Calculated properties

Ta2V (Cmcm) was studied in DFT (r2SCAN), where its number of 5d electrons per tantalum atom in filled states equals 4.0, its centre of gravity of the occupied Ta 5d states with respect to the Fermi energy equals -1.77 eV, its number of 3d electrons per vanadium atom in filled states equals 3.9 and its centre of gravity of the occupied V 3d states with respect to the Fermi energy equals -1.36 eV.

Within DFT (r2SCAN), Ir2RhZr (P4/mmm) is found to have a number of 4d electrons per zirconium atom in filled states of 3.0, a centre of gravity of the occupied Zr 4d states with respect to the Fermi energy of -3.09 eV, a number of 4d electrons per rhodium atom in filled states of 8.2, a centre of gravity of the occupied Rh 4d states with respect to the Fermi energy of -2.72 eV, a number of 5d electrons per iridium atom in filled states of 7.9 and a centre of gravity of the occupied Ir 5d states with respect to the Fermi energy of -2.93 eV.